{"formula": "PbSe₆Sn₅", "sg": "C2/m", "case": "+3.6% shear strain between [001] and [010]", "xc": "HISS", "strain energy E_s [meV/atom]": 2.938, "shear stress [GPa]": 0.448}
{"formula": "gray elemental selenium", "case": "+2.25% shear strain between [0001] and [1-100]", "xc": "LDA", "remark": "doubtful: it relaxed to a cell whose proportions differ from the given one's by over 8%", "strain energy E_s [meV/atom]": 1.778, "shear stress [GPa]": 1.174}
{"formula": "F₂H₄P₂Sn", "sg": "C2/m", "case": "-2% biaxial strain in the (001) plane", "xc": "r2SCAN+D3(BJ)", "strain energy E_s [meV/atom]": 2.401, "⟨σ_∥⟩ (tension positive) [GPa]": -1.391}
{"formula": "S₂Sb", "sg": "C2/m", "case": "+0.5% biaxial strain in the (001) plane", "xc": "PET-MAD-S 1.6+D3(BJ) (machine-learned potential)", "strain energy E_s [meV/atom]": 0.310, "⟨σ_∥⟩ (tension positive) [GPa]": 0.427}
{"formula": "rhombohedral barium metatitanate", "case": "+2.4% biaxial strain in the (0001) plane", "xc": "r2SCAN+rVV10", "strain energy E_s [meV/atom]": 14.60, "⟨σ_∥⟩ (tension positive) [GPa]": 7.136}
{"formula": "Al2O3", "sg": "R3m", "case": "+3% biaxial strain in the (0001) plane", "xc": "vdW-DF3-opt2", "strain energy E_s [meV/atom]": 25.80, "⟨σ_∥⟩ (tension positive) [GPa]": 14.06}
{"formula": "CF₂N₂Sr₂", "sg": "P-3m1", "case": "+1% uniaxial strain along [1-100], other dimensions held", "xc": "WC", "strain energy E_s [meV/atom]": 0.443, "axial stress under uniaxial loading (tensile positive) [GPa]": 0.955}
{"formula": "C₂SiZr", "sg": "P6₃mc", "case": "-2.25% biaxial strain in the (0001) plane", "xc": "r²SCAN", "strain energy E_s [meV/atom]": 14.77, "⟨σ_∥⟩ (tension positive) [GPa]": -8.153}
{"formula": "ScGaAl2N4", "sg": "Pm", "case": "-1% biaxial strain in the (100) plane", "xc": "r²SCAN", "strain energy E_s [meV/atom]": 2.735, "⟨σ_∥⟩ (tension positive) [GPa]": -3.659}
{"formula": "N₃PZn₂", "sg": "Cmc2₁", "case": "+2% uniaxial strain along [100], other dimensions held", "xc": "PBEsol", "strain energy E_s [meV/atom]": 4.220, "axial stress under uniaxial loading (tensile positive) [GPa]": 6.422}
{"formula": "LiO (dilithium peroxide)", "sg": "P4₂/mnm", "case": "-3% biaxial strain in the (001) plane, other dimensions held", "xc": "PBEsol", "strain energy E_s [meV/atom]": 6.798, "⟨σ_∥⟩ (tension positive) [GPa]": -3.152}
{"formula": "LuNaPo₂", "sg": "R-3m", "case": "+2.4% uniaxial strain along [11-20], other dimensions held", "xc": "vdW-DF-C09", "strain energy E_s [meV/atom]": 3.743, "axial stress under uniaxial loading (tensile positive) [GPa]": 1.502}
{"formula": "ordered Mg₀.₂₅Cd₀.₅Hg₀.₂₅Se", "sg": "I-42m", "case": "-2.4% biaxial strain in the (001) plane", "xc": "OFR2", "strain energy E_s [meV/atom]": 4.719, "⟨σ_∥⟩ (tension positive) [GPa]": -1.045}
{"formula": "Ca₆O₂Se₃", "sg": "C2/m", "case": "-1% biaxial strain in the (001) plane", "xc": "PBEsol", "strain energy E_s [meV/atom]": 1.615, "⟨σ_∥⟩ (tension positive) [GPa]": -1.161}
{"formula": "AlIrLiTa", "sg": "F-43m", "case": "+4.5% biaxial strain in the (001) plane", "xc": "PET-MAD-S 1.6 (machine-learned potential)", "strain energy E_s [meV/atom]": 39.46, "⟨σ_∥⟩ (tension positive) [GPa]": 9.481}
{"formula": "BaFScSi", "sg": "P4/nmm", "case": "+1.5% biaxial strain in the (100) plane", "xc": "PBEsol", "strain energy E_s [meV/atom]": 2.823, "⟨σ_∥⟩ (tension positive) [GPa]": 1.220}
{"formula": "two-layer pseudowollastonite (monocalcium silicate)", "sg": "C2/c", "case": "+2.4% uniaxial strain along [001]", "xc": "rigid-ion Morse (force field)", "strain energy E_s [meV/atom]": 1.614, "axial stress under uniaxial loading (tensile positive) [GPa]": 1.701}
{"formula": "ClHSZr", "sg": "R3m", "case": "-1.2% uniaxial strain along [1-100]", "xc": "LDA", "strain energy E_s [meV/atom]": 1.339, "axial stress under uniaxial loading (tensile positive) [GPa]": -2.280}
{"formula": "YScIn2N4", "sg": "R3m", "case": "-3% uniaxial strain along [0001]", "xc": "r²SCAN", "strain energy E_s [meV/atom]": 11.89, "axial stress under uniaxial loading (tensile positive) [GPa]": -9.490}
{"formula": "AlN (aluminium nitride)", "sg": "R3m", "case": "-0.8% uniaxial strain along [0001]", "xc": "MEAM (force field)", "strain energy E_s [meV/atom]": 0.516, "axial stress under uniaxial loading (tensile positive) [GPa]": -1.993}
{"formula": "Cu4SnSiS6", "sg": "Cm", "case": "-3.6% biaxial strain in the (001) plane, other dimensions held", "xc": "r²SCAN", "strain energy E_s [meV/atom]": 29.76, "⟨σ_∥⟩ (tension positive) [GPa]": -7.653}
{"formula": "TiPt6Pd", "sg": "P4/mmm", "case": "+2% biaxial strain in the (001) plane", "xc": "HSE06", "remark": "doubtful", "strain energy E_s [meV/atom]": 8.854}
{"formula": "AsFrNa₂S₄", "sg": "I-42m", "case": "+2.25% biaxial strain in the (100) plane, other dimensions held", "xc": "PET-MAD-S 1.6 (machine-learned potential)", "strain energy E_s [meV/atom]": 4.579, "⟨σ_∥⟩ (tension positive) [GPa]": 1.047}
{"formula": "Al₃AsP₂", "sg": "I-4m2", "case": "-0.5% biaxial strain in the (110) plane", "xc": "GFN1-xTB (tight binding)", "strain energy E_s [meV/atom]": 0.320, "⟨σ_∥⟩ (tension positive) [GPa]": -0.488}
{"formula": "Ag2InGaSe2Te2", "sg": "C2", "case": "+2% biaxial strain in the (001) plane", "xc": "r2SCAN+rVV10", "strain energy E_s [meV/atom]": 5.342, "⟨σ_∥⟩ (tension positive) [GPa]": 1.486}
{"formula": "Al3GaSb2Bi2", "sg": "Fmm2", "case": "-3% uniaxial strain along [010]", "xc": "PBEsol", "strain energy E_s [meV/atom]": 6.339, "axial stress under uniaxial loading (tensile positive) [GPa]": -2.234}
{"formula": "MgCdPt2In2", "sg": "P-4m2", "case": "+1% biaxial strain in the (001) plane", "xc": "r²SCAN", "remark": "doubtful", "strain energy E_s [meV/atom]": 1.597}
{"formula": "Cs2SeF2Cl4", "sg": "I4/mmm", "case": "+0.75% uniaxial strain along [110]", "xc": "PBEsol", "strain energy E_s [meV/atom]": 0.063, "axial stress under uniaxial loading (tensile positive) [GPa]": 0.097}
{"formula": "2H-SiC", "sg": "P63mc", "case": "+1.2% uniaxial strain along [1-100]", "xc": "Tersoff (force field)", "strain energy E_s [meV/atom]": 2.086, "axial stress under uniaxial loading (tensile positive) [GPa]": 5.380}
{"formula": "GaN₃Sc₂", "sg": "Immm", "case": "+1.2% biaxial strain in the (001) plane", "xc": "CHGNet 0.3.0 (machine-learned potential)", "strain energy E_s [meV/atom]": 2.531, "⟨σ_∥⟩ (tension positive) [GPa]": 3.164}
{"formula": "S₃SeTe₂Zr₃", "sg": "Cm", "case": "-3% biaxial strain in the (001) plane", "xc": "rVV10", "strain energy E_s [meV/atom]": 20.19, "⟨σ_∥⟩ (tension positive) [GPa]": -4.003}
{"formula": "Ge5Si", "sg": "I-4m2", "case": "+1.6% biaxial strain in the (001) plane", "xc": "Tersoff (force field)", "strain energy E_s [meV/atom]": 5.259, "⟨σ_∥⟩ (tension positive) [GPa]": 2.340}